DFT results

We ran r2SCAN on the (221) surface of V6GeSi [Pm-3] and found that its specific surface energy is 2.48 J m-2.
When GeTe₂ [P6₃/mmc] is calculated with r2SCAN+D4, the intraband plasma frequency maximised over crystal directions is 4.84 eV, the resistivity–MFP product is 18.6 10⁻¹⁶ Ω m², the resistivity–mean free path product along the most favorable axis is 13.1 10⁻¹⁶ Ω m² and the ρ_0λ along the worst transport axis is 114.5 10⁻¹⁶ Ω m².
When CuPt-ordered Ga₀.₅Al₀.₅As is calculated with r2SCAN, the κ_L along a at 300 K (BTE, r2SCAN) is 46.25 W/m·K, the lattice thermal conductivity along the b axis at 300 K (BTE, r2SCAN) is 46.25 W/m·K, the lattice contribution to the c-axis thermal conductivity at 300 K from Boltzmann transport theory at the r2SCAN level is 39.22 W/m·K, the phonon mean-free-path at a normalised accumulated thermal conductivity of 0.5 at 300 K (Peierls–Boltzmann equation, r²SCAN) is 189.8 nm, the κ_L (avg., isotopically pure, 300 K, r2SCAN-BTE) is 44.79 W/m·K and the Γ_4ph/Γ_total of heat-carrying phonons at 300 K (r2SCAN, BTE) is 10.1 %. When Ga0.5Al0.5As (alloy, F-43m) is measured, the thermal conductivity is 11 W/(m K) (alloy).
When Al₂CTe [I-42d] is calculated with G0W0@r2SCAN, before the exciton, the theoretical G₀W₀ quasiparticle gap (excitonic effects neglected) is 1.71 eV.